Simulation summary

| Formula | Symmetry | Method | Remark | Mixing enthalpy with respect to P-3m1 RaCd2As2 and P-3m1 SrCd2As2 [meV atom⁻¹] |
|---|---|---|---|---|
| RaSr2Cd6As6 | P-31m | LAK | doubtful: it includes the strain energy of another functional's geometry | 12.88 |